Calculated properties

triclinic silver dimolybdate, (100) in-plane biaxial strain of -1%
functional: DFT-HSE06
longest O–neighbour distance in the first coordination sphere: 2.058 Å
out-of-plane strain ε⊥ for the (100) orientation: 0.462 %

Rh2Al2Si (P-3m1), at the lattice parameters of Co2Al2Si
functional: MACE-MPA-0 (machine-learned potential)
Hill-averaged shear modulus GH: 99.13 GPa
polycrystalline Young's modulus (Hill): 271.7 GPa
elastic stiffness constant C11: 458.7 GPa
elastic stiffness constant C12: 299.7 GPa
elastic stiffness constant C13: 272.4 GPa
elastic stiffness constant C33: 546.6 GPa

Ru2FeAl (Fm-3m), spins up-up-down-down
functional: DFT-PBEsol
total magnetic moment per atom: 0.00 μB per atom

C2F6Zn (P21/c), at 2 GPa
functional: rVV10
remark: doubtful
harmonic average of the effective mass of holes over crystal directions: 3.310 m0